orthorhombic germanium monosulfide [Pnma, No. 62], substitutional In impurity at the Ge site (In_Ge), doped with 25% indium by PBE+D2 -> calculated occupied-unoccupied gap 0.000 eV
Ta3Sb [Pm-3n] by LAK -> ΔH_f -0.1 eV/atom
Zn3SeTe2 [P3m1, No. 156] by RPBE+D3 -> effective mass of electrons 0.10 mₑ
In2Sc3N5 [C2/m, No. 12], neutral Li interstitial (Li_i), 30-atom cell, chemical potentials of the pure elements by PBEsol -> formation energy E_f 2.3 eV
dizirconium silicide [I4/mcm, No. 140], (100) face, film thickness 6.6 Å by PBE (remark: doubtful: it includes the strain energy of another functional's geometry) -> surface energy 2.4 J/m2
Al2PAs [R3m, No. 160], (0001) biaxial strain ε = +1.2% (a {111} plane of the underlying cubic structure) by HSE06@PBE -> calculated largest gap near E_F 2.149 eV, calculated occupied-unoccupied gap 2.149 eV
orthorhombic tridymite (silica) [C222_1, No. 20], (110) face, film thickness 4.3 Å by PET-OMat-S (machine-learned potential) -> surface energy 0.5 J/m2 [experimental value: SiO2 (amorphous): mean surface energy 0.259 J/m² (296 K, surface enthalpy, dried precipitated silica gel, heat of solution calorimetry)]
Ta2NbN3, (10-10) film, about 9 Å thick (on the ordered crystal's own axes), with P for the outermost N by PBEsol -> calculated energy band gap 0.0 eV
bismuth sulfide [R-3m, No. 166] by r2SCAN+D4 (remark: doubtful: it includes the strain energy of another functional's geometry) -> ΔH_f -0.5 eV/atom [experimental value: Bi2S3 (Pnma): formation enthalpy -143 kJ/mol, or -0.296 eV/atom (298 K)]
Ga2InP2As [Imm2, No. 44] by PET-OMat-S (machine-learned potential) -> ΔH_f -0.3 eV/atom
Cu2O [Pn-3m], Cd substituting for Cu, 1 in 16 by r2SCAN (remark: doubtful) -> net μ_spin per cell 0.281 Bohr magnetons, maximum site-projected spin moment 0.019 Bohr magnetons
NbSiC2 [R3m], As substituting for C (3-fold site), 1 in 14 by PBE -> density of electronic states g(E) within roughly 0.4 eV on either side of the Fermi level 0.382 states/eV per atom